| Crystal | System | Method | Remark | C-H bond distance [Å] | C–C bond length [Å] | Vertical offset Δz from the highest non-H atom of the pre-adsorption surface [Å] |
|---|---|---|---|---|---|---|
| a-SiO₂ (4.1 OH/nm²) | C atom (in a molecule with no bond to the surface; bonded to 3 H and C; one of 2 alike) of intact adsorbed acetylacetone (enol), coverage 0.69 per nm² | r2SCAN+rVV10 | one small patch, and a learned potential made the glass; the surface is metastable, as it has a lower form | 1.09 | 1.49 | 0.3 |